Computed values

Q: What does DFT (r2SCAN) give for L12 Ni₃Fe (remark: doubtful: the cell and its end members may not have kept one structure)?
A: The energy of mixing from Ni and Fe in the Fm-3m structure is -314.8 meV/atom.

Q: What does EAM (force field) give for L10 NiFe [P4/mmm] (remark: doubtful: the cell and its end members may not have kept one structure)?
A: The energy of mixing from Ni and Fe in the Fm-3m structure is -132.6 meV/atom.

Q: What does DFT (r2SCAN) give for L12 NiFe₃ (remark: doubtful)?
A: The energy of mixing from Ni and Fe in the Fm-3m structure is -544.8 meV/atom.